Simulation summary

first transition state in the aqueous cleavage of the Ge-O bond of Ge(OH)3-OSiH3 (a cluster model of SiGe's oxide) by acid hydrolysis with H3O⁺, no further explicit waters, etchant at 1 mol/L, associative path; at this point: Ge-O forms and H transfer
functional: B3LYP-D4/C-PCM
Ge-O distance (bond to the leaving group): 1.913 Å
magnitude of the imaginary frequency: 69 cm-1
Ge-O distance (forming bond): 2.320 Å
angle between the forming bond and the bond to the leaving group: 73 degrees

third intermediate in the aqueous cleavage of the Ge-O bond of Ge(OH)3-OH by H2O2 (keeping its O-O bond), 3 further explicit waters, etchant at 1 mol/L, associative path; at this point: adduct
functional: B3LYP-D4/C-PCM
Ge-O distance (bond to the leaving group): 2.043 Å